- SnGePt₂O₈ in Immm, no. 71: GGA-PBEsol (remark: doubtful: the cell and its end members may not have kept one structure) mixing enthalpy with respect to Cmmm SnPtO₄ and Cmmm GePtO₄ 13.38 meV/atom